Computed values

CaPbScIn (F-43m) by SOGGA → DOS near EF (about ±0.2 eV) 0.728 states/eV per atom, avg. Fermi velocity vF 4.868 10⁵ m/s
BaAuAlGe2 (I4mm) by WC → DOS near EF (about ±0.2 eV) 0.351 states/eV per atom
WMnAl (I4mm), fixed CrMnAl cell by HISS → DOS near EF (about ±0.2 eV) 0.256 states/eV per atom, avg. Fermi velocity vF 4.486 10⁵ m/s
Sc2RuFe (P4/mmm) by PBEsol+SOC → DOS near EF (about ±0.2 eV) 1.201 states/eV per atom, largest local spin magnetic moment μ_spin 1.498 μB, maximum absolute local orbital moment 0.070 μB
NaAgBr6 (R-3) by DFT (PBEsol) → DOS near EF (about ±0.2 eV) 0.835 states/eV per atom
W2NbSb (P42/mmc) by optB88-vdW → DOS near EF (about ±0.2 eV) 0.535 states/eV per atom
LaIrAs (I41md), +1% biaxial strain in the (100) plane by vdW-DF-C09 → DOS near EF (about ±0.2 eV) 0.580 states/eV per atom
MgAg2Al2 (C2/m) by DFT (PBEsol) → DOS near EF (about ±0.2 eV) 0.265 states/eV per atom
1T-NbSe2, sheared by +5.4% between the [11-20] and [0001] axes by HSE06+D3(BJ) → DOS near EF (about ±0.2 eV) 0.419 states/eV per atom, avg. Fermi velocity vF 6.428 10⁵ m/s, strain energy Es 6.033 meV per atom, shearing stress (τ) 1.723 GPa
CaAl2Cu4 (I4/mmm), fixed CaMg2Cu4 cell by r2SCAN+D4 → DOS near EF (about ±0.2 eV) 0.318 states/eV per atom
Li2CdF6 (Fm-3m) by WC (remark: doubtful: a missing or small moment may come from starting with too little spin, or none) → DOS near EF (about ±0.2 eV) 0.725 states/eV per atom
LaCu4In (Cmmm) by SOGGA → DOS near EF (about ±0.2 eV) 0.542 states/eV per atom
CaLa2Zn (P4/mmm) by PBEsol+D3(BJ) (remark: doubtful: it relaxed to a cell whose proportions differ from the given one's by over 8%) → DOS near EF (about ±0.2 eV) 0.903 states/eV per atom, avg. Fermi velocity vF 2.622 10⁵ m/s
L12 TaAl3 by WC → DOS near EF (about ±0.2 eV) 0.537 states/eV per atom, avg. Fermi velocity vF 5.989 10⁵ m/s
ZrNbAs2 (P-6m2) by MS-PBEl → DOS near EF (about ±0.2 eV) 0.515 states/eV per atom
Sc2Ru3Pt (R-3m) by LAK → DOS near EF (about ±0.2 eV) 0.567 states/eV per atom
Nb2RuMo (C2/m) by r2SCAN+SOC → DOS near EF (about ±0.2 eV) 0.697 states/eV per atom, avg. Fermi velocity vF 5.503 10⁵ m/s
HfAu (Pmma) by vdW-DF3-opt1 → DOS near EF (about ±0.2 eV) 1.026 states/eV per atom, avg. Fermi velocity vF 3.431 10⁵ m/s
ScPt2Zn (I4/mmm), under uniaxial strain of -1.5% in the [100] direction by LDA (VWN) → DOS near EF (about ±0.2 eV) 0.295 states/eV per atom, avg. Fermi velocity vF 7.285 10⁵ m/s
Ta2InAl (I-4m2) by SCAN → DOS near EF (about ±0.2 eV) 0.564 states/eV per atom, avg. Fermi velocity vF 4.463 10⁵ m/s
RhTeS2 (C2/m), +2.4% isotropic strain within the (001) plane by N12 → DOS near EF (about ±0.2 eV) 0.335 states/eV per atom, avg. Fermi velocity vF 5.453 10⁵ m/s, strain energy Es 11.33 meV per atom, mean in-plane stress (negative in compression) 3.791 GPa
MgVGe (P4/nmm), 4 GPa by MS-PBEl → DOS near EF (about ±0.2 eV) 0.537 states/eV per atom
Mn3Te4 (R-3m) by rVV10 (remark: doubtful) → DOS near EF (about ±0.2 eV) 0.563 states/eV per atom, spin polarization around the Fermi energy 5.32 %
Mg3Rh3In (R-3m) by MS0 → DOS near EF (about ±0.2 eV) 0.284 states/eV per atom
NbRuNiAl (F-43m) by WC → DOS near EF (about ±0.2 eV) 0.991 states/eV per atom, avg. Fermi velocity vF 2.836 10⁵ m/s
SnGe2Si2 (Imm2) by DFT (PBEsol) → DOS near EF (about ±0.2 eV) 0.034 states/eV per atom
Y2FeZnC (P4/mmm), under uniaxial strain of +2.4% in the [110] direction by vdW-DF3-opt1 → DOS near EF (about ±0.2 eV) 0.425 states/eV per atom, strain energy Es 3.118 meV per atom, uniaxial tensile stress (negative in compression) 2.588 GPa
CaCuAl4Ge2 (R-3m) by optB88-vdW → DOS near EF (about ±0.2 eV) 0.210 states/eV per atom
AgCuSn (P-6m2), fixed AgCuGa cell by HSE06 hybrid DFT → DOS near EF (about ±0.2 eV) 0.171 states/eV per atom, avg. Fermi velocity vF 11.73 10⁵ m/s
Hf2O (Pnnm) by SCAN+rVV10 → DOS near EF (about ±0.2 eV) 0.283 states/eV per atom
WNb3C3 (R3m) by HSE12s → DOS near EF (about ±0.2 eV) 0.303 states/eV per atom
ScNbW4 (F-43m) by HISS → DOS near EF (about ±0.2 eV) 0.259 states/eV per atom